## tetragonal Pt6ReCr (P4/mmm)
PBEsol+SOC results
net moment: 0.51 μB/atom

## cubic VNaAgF6 (F-43m)
SCAN results
net moment: 0.11 μB/atom

## orthorhombic SnGa5Fe10 (Immm)
DFT (LDA) results
net moment: 1.14 μB/atom

## monoclinic C4H8CuN2O4 (P2_1/c), at 6 gigapascals
r2SCAN+rVV10 results
net moment: 0.05 μB/atom

## Mn2Ga2AlIn (Cm)
DFT-r2SCAN results
net moment: 0.76 μB/atom

## orthorhombic Al2Co5Ir (Amm2)
HSE12 results
net moment: 1.26 μB/atom

## tetragonal MnCaSb2 (P4/nmm), +1.5% isotropic strain within the (001) plane
DFT-r2SCAN results
net moment: 0.00 μB/atom

## tetragonal NiRb2F5 (P4/mmm), antiferromagnetic order between adjacent (100) planes
DFT-HSE06 results
net moment: 0.00 μB/atom

## tetragonal V4O5 (I4/m)
DFT-HSE06 results
net moment: 1.11 μB/atom

## monoclinic CdAu6Mn (C2/m)
DFT (LDA) results
net moment: 0.50 μB/atom

## Sr2CaCoS6 (P21/c), spins ferromagnetic
DFT-HSE06 results
net moment: 0.10 μB/atom

## tetragonal Co4Ni (I4/mmm), cell parameters taken from NiCu4
DFT-r2SCAN results
net moment: 1.64 μB/atom

## orthorhombic HgFeCd2Te4 (Pmm2), +2.25% [010] uniaxial strain, lateral dimensions fixed
DFT-HSE06 results
net moment: 0.00 μB/atom

## RuCu3Ni5 (I-4m2)
DFT-r2SCAN results
net moment: 0.65 μB/atom

## rhombohedral Fe6C3N2 (R-3m), cell parameters taken from Al6C3N2
vdW-DF-cx results
net moment: 0.80 μB/atom

## rhombohedral Zn2SbNi3O8 (R-3m)
DFT-PBEsol results
remark: not the ground state
net moment: 0.36 μB/atom